First-principles data

Crystal	Symmetry	System	Functional	Remark	Result
SiHMe3 adsorbed on fluorinated bixbyite In2O3(111), with 3.4 bridging F per nm²	-	coverage 0.56 per nm², reacted: split into SiC3H9 (on O) and H (on O), 1 Si-H bond opened	RPBE-D3//r2SCAN+rVV10	not checked against measurements; electrons probably enter the slab's conduction band, so it's sensitive to the cell and method; other products may be lower	reaction energy for chemisorption from the gas, with reaction at the surface (negative = exothermic) -1.75 eV
gas-phase reaction between Ta(CH$_3$)$_3$Cl$_2$ and atomic Cl yielding Ta(CH$_2$)(CH$_3$)$_2$Cl$_2$ and HCl by abstraction	-	-	ωB97X-D3(BJ)	-	activation entropy at 298 K and 1 bar relative to the separated reactants on the doublet surface -116.1 J/(mol K); zero-point vibrational energy contribution to the enthalpy of activation from separated reactants along the doublet path -16.5 kJ mol⁻¹
gas-phase ion-pair formation e⁻ + SbCl2(NEt2) → SbCl2⁻ + NEt2⁺ (rearranged) + e⁻	-	-	PBE0-D3(BJ)//ωB97X-D3(BJ)	not checked against measurements; a ground state's spin is unsure	thermochemical reaction threshold ΔE(0 K) 5.66 eV
amorphous InGaZnO_x (In/Ga/Zn molar ratio 2/1/1)	-	In atom (bonded to 6 O; 2.68 Å from the defect) at an O vacancy holding two H (charge +2; as one H on metal and a hydroxyl; the missing O was bonded to 1 In, 2 Ga and 1 Zn; nearest metals Ga at 1.7 Å, Zn at 2.0 Å, In at 2.2 Å, Ga at 2.9 Å and In at 3.8 Å)	r²SCAN	not checked against measurements; a learned potential made the glass; without the cell's charged background, about 0.2 eV higher per unit of positive charge; with the core hole its sign may differ	In 1s XPS binding energy shift (initial-state approximation) referenced to the mean of all In sites in the defect-free film 0.32 eV; defect-induced initial-state shift in the In 1s binding energy of the same atom 0.02 eV
bare Co(0001)	-	surface Co atom (bonded to 9 Co, and to F of the adsorbate; 0.2 Å above the adsorbate-free surface's top heavy atom; one of 2 alike) beside intact adsorbed HfF4, coverage 1.19 per nm²	RPBE ΔSCF on r2SCAN+rVV10 geometries	its lab check passed, but had no case like this; about the mean of a spin-split line	Co 2p3/2 relative binding energy (substrate line set to zero) -0.13 eV
single H_Co defect in the first atomic layer of CoSi$_2$(110) (Co/Si termination)	-	H sitting off-center within the vacancy, E$_f$ of the vacancy included	rev-vdW-DF2	this method missed its lab check on pure metals	substitution energy of H for Co, H from gaseous ½ H$_2$, Co returned to ferromagnetic solid Co 1.06 eV; segregation energy ΔE$_{seg}$ referenced to a like site 3.8 Å beneath the surface (negative values favour this site) -1.33 eV
Sc$_2$O$_3$ in non-crystalline form	-	one N2 molecule, most favorable site in one cell, center to nearest glass atom 1.81 Å before insertion, shortest contact after insertion 2.25 Å for N–Sc	PBE0-D3(BJ) on r2SCAN+rVV10 geometries	not checked against measurements; a learned potential made the glass; bonds of the glass change; for the intact gas, which may also react with the glass	ΔE$_{sol}$ (free gas → dissolved state, negative if exothermic) 2.41 eV
N_Si–H complex near the Si(001)/HfO$_2$ interface	-	2.1 Å deep in Si, interface 1, top HfO$_2$/Si(001) interface	HISS	one site in one model; includes a wider rearrangement of the stack; its depth differs with its charge; the same calculation in HSE06 missed its lab check	defect level (+2/0) above E$_V$ of silicon 0.41 eV
wurtzite aluminum nitride	P6$_3$mc, No. 186	defect pair of a Ga atom occupying an Al lattice site and a Hf atom occupying an Al lattice site, charge 0, spin 1/2, about C1 symmetry, nucleus: Al with 4 N at 1.87 to 1.90 Å, 5.34 Å from the atom with the most spin	PBEsol on HSE06 geometries	the isotropic part lacks core polarization	²⁷Al isotropic hyperfine coupling constant 31.5 MHz; b(²⁷Al) = (A$_∥$ − A$_{iso}$)/2 0.98 MHz
SiHCl$_2$/CoSi(100) (Co/Si termination, acac precoverage 2.6 × 10¹⁴ cm⁻²)	-	1.56 nm² cell, acac: acetylacetonate	rev-vdW-DF2	-	q$_{Bader}$(ads) -0.20 e; work function change upon adsorption, ΔΦ 0.36 eV; highest harmonic wavenumber of the adsorbate 2144 1/cm
amorphous InGa$_3$Zn$_2$O$_8$ with an amorphous Al$_2$O$_3$ overlayer	-	Zn atom (bonded to 3 O at 1.82 to 1.99 Å; 2.8 Å from the defect's centre; 0.2 Å into the amorphous InGa3Zn2O8 from the interface) at an O vacancy (charge +2; 0.2 Å into the amorphous InGa3Zn2O8 from the interface) in a stack	HSE06 ΔSCF	atoms' shifts narrowly missed their lab check; one small model of the interface; includes a wider rearrangement of the stack	Zn 2p binding energy shift with respect to the same atom without the defect 1.37 eV
amorphous In-Ga-Zn oxide (In:Ga:Zn = 3:2:1)	-	O atom (bonded to 2 In and 1 Ga; 3.58 Å from the defect) at an O vacancy (charge 0; the missing O was bonded to 1 In and 2 Ga; nearest metals Ga at 1.5 Å, Ga at 1.7 Å, In at 2.7 Å, Ga at 3.3 Å and Zn at 3.6 Å)	r²SCAN	not checked against measurements; a learned potential made the glass; with the core hole its sign may differ	O 1s XPS binding energy shift (initial-state approximation) referenced to the mean of all O sites in the defect-free film -0.03 eV; defect-induced initial-state shift in the O 1s binding energy of the same atom -0.10 eV
a-Ga-Zn-O (cation ratio Ga:Zn = 1:1)	-	Ga atom (bonded to 4 O; 2.61 Å from the defect) at interstitial H (charge -1; as H on metal; nearest metals Zn at 1.7 Å, Zn at 1.7 Å, Ga at 2.6 Å, Ga at 3.0 Å and Zn at 3.4 Å)	LAK on r2SCAN geometries	such values missed their lab check; a learned potential made the glass; the structure isn't a minimum in HSE06; usually not the lowest form at this charge	gallium-71 quadrupolar coupling C_Q 9.7 MHz
zincblende gallium(III) arsenide	F$\bar{4}$3m, No. 216	defect pair of a Si atom occupying an As lattice site and a missing As atom, charge -1, spin 1/2, about C1 symmetry, nucleus: As with 4 Ga at 2.44 to 2.48 Å, 2.48 Å from the atom with the most spin	r2SCAN on HSE06 geometries	this charge is never the stable one; the isotropic part lacks core polarization; in a test radical the isotropic part was over 25% off the all-electron value	⁷⁵As isotropic hyperfine coupling constant a$_{iso}$ 121 MHz; axial component T of the As-75 hyperfine tensor (A∥ = a$_{iso}$ + 2T) 18.1 MHz
freestanding (001)-oriented monoclinic ZrO$_2$ (P21/c) thin film with a thickness of 6 cation layers	-	2×1 surface cell, unpassivated surfaces, 1 Nb_Zr and 1 N_O co-doping per 54 Å² supercell, dopants in the next-to-outermost cation layer	r2SCAN+rVV10	this method missed its lab check	E$_{seg}$ (vs. film center, < 0 favorable) -0.161 eV per Nb
a-In-Zn-O (cation ratio In:Zn = 1:2)	-	In atom (bonded to 6 O; to 5 O without the defect; 3.55 Å from the defect) at an O vacancy (charge 0; the missing O was bonded to 5 Zn; nearest metals Zn at 1.7 Å, Zn at 1.8 Å, Zn at 2.0 Å, Zn at 2.1 Å and Zn at 2.5 Å)	LAK on r2SCAN geometries	such values missed their lab check, which had only other elements; a learned potential made the glass; it may ionize in a larger cell	indium-115 quadrupolar coupling C_Q 110 MHz